| compound | case | functional | remark | result |
|---|---|---|---|---|
| wurtzite AlN with Ga on 8.33% of the cation sites and Lu on 8.33% of the cation sites | stress-free, one quasi-random Al40Ga4Lu4N48 cell, single domain | PBEsol | not checked against measurements | e33 1.61 C m⁻²; e31 -0.61 C m⁻²; e15 -0.35 C m⁻²; effective thin-film piezoelectric coefficient e31,f -1.19 C m⁻² |
| wurtzite Al0.67Sc0.33N with La on 4.17% of the cation sites | stress-free, one quasi-random Al30Sc16La2N48 cell, single domain | r²SCAN+rVV10 | not checked against measurements | e33 2.47 C m⁻²; e31 -0.68 C m⁻²; e15 -0.34 C m⁻²; effective thin-film piezoelectric coefficient e31,f -2.21 C m⁻² |
| wz-GaN with a cation-site Lu concentration of 8.33% | fully relaxed, single Ga44Lu4N48 SQS, single domain | HSE06 | not checked against measurements | e33 1.02 C m⁻²; e31 -0.46 C m⁻²; e15 -0.28 C m⁻²; effective thin-film piezoelectric coefficient e31,f -0.79 C m⁻² |
| wz-GaN with a cation-site Lu concentration of 8.33% | (0001)-oriented film at +2% biaxial strain, single Ga44Lu4N48 special quasirandom structure, monodomain | LDA | not checked against measurements | e33 1.42 C m⁻²; e31 -0.35 C m⁻²; e15 -0.20 C m⁻²; effective thin-film piezoelectric coefficient e31,f -0.83 C m⁻² |
| Hf0.5Zr0.5O2 (Pca2₁) doped with Te at 12.5% of the cation sublattice | σ = 0, Hf14Zr14Te4O64 SQS (one configuration), monodomain, direction 1 = longest axis, direction 3 = +P defined from the fluorite structure | HSE06 | not checked against measurements; functionals disagree widely | e33 -0.41 C m⁻² |
| Hf0.5Zr0.5O2 in the polar orthorhombic Pca2_1 structure with Y replacing 3.12% and Gd replacing 3.12% of the cations, charge-balanced by vacancies on 1.56% of the O sites | σ = 0, Hf15Zr15YGdO63 SQS (one configuration), monodomain, direction 1 = longest axis, direction 3 = +P defined from the fluorite structure | LDA | not checked against measurements | e33 -1.58 C m⁻²; e31 -0.94 C m⁻²; e32 -1.51 C m⁻²; e15 -0.11 C m⁻²; e24 0.71 C m⁻² |
| GaN (wurtzite), Ca content 16.7% and Hf content 16.7% of cation sites | (0001)-oriented film at 0% biaxial strain, single Ga32Ca8Hf8N48 special quasirandom structure, monodomain | PBEsol | not checked against measurements | e33 1.39 C m⁻²; e31 -0.56 C m⁻²; e15 -0.29 C m⁻²; effective thin-film piezoelectric coefficient e31,f -1.28 C m⁻² |
| polar Pca2₁ Hf0.5Zr0.5O2 containing Sc on 6.25% of cation sites together with compensating O-site vacancies on 1.56% of O sites | (001) film, -2% biaxial strain, Hf15Zr15Sc2O63 SQS cell, single domain, axis 1 = long axis, axis 3 ∥ P (fluorite reference) | r2SCAN | not checked against measurements; functionals disagree widely | e33 -0.52 C m⁻² |
| wurtzite AlN with Y on 16.7% of the cation sites | (0001) film at +1% biaxial strain, one quasi-random Al40Y8N48 cell, single domain | LDA | not checked against measurements | e33 2.19 C m⁻²; e31 -0.75 C m⁻²; e15 -0.35 C m⁻²; effective thin-film piezoelectric coefficient e31,f -1.77 C m⁻² |
| wz-AlN with a cation-site Lu concentration of 33.3% | (0001)-oriented film at +1% biaxial strain, single Al32Lu16N48 special quasirandom structure, monodomain | LDA | not checked against measurements | e33 2.66 C m⁻²; e31 -0.77 C m⁻²; e15 -0.25 C m⁻²; effective thin-film piezoelectric coefficient e31,f -2.52 C m⁻² |
| wz-GaN with a cation-site Sc concentration of 16.7% | (0001)-oriented film at 0% biaxial strain, single Ga40Sc8N48 special quasirandom structure, monodomain | r2SCAN | not checked against measurements | e33 1.13 C m⁻²; e31 -0.46 C m⁻²; e15 -0.26 C m⁻²; effective thin-film piezoelectric coefficient e31,f -0.87 C m⁻² |
| wurtzite-phase AlN | (0001) thin film under +3% epitaxial strain, equal biaxial, single domain | r²SCAN+rVV10 | not checked against measurements | e33 2.13 C m⁻²; e31 -0.44 C m⁻²; e15 -0.12 C m⁻²; effective thin-film piezoelectric coefficient e31,f -1.20 C m⁻² |